Simulation summary

Crystal	Functional	Remark	Saddle-point energy with the helper on the nitride surface [eV]	Share of the nitride etch rate (ER) from the helper molecule	TS energy of the additive-assisted pathway on oxide [eV]	log₁₀ S (selectivity for nitride)
HF with trifluoroacetic acid, 190 °C, 3000 Pa	PBE-D3	the pressure is the additive's, beside 1,000 Pa of HF	-0.64	0.97	0.03	5.49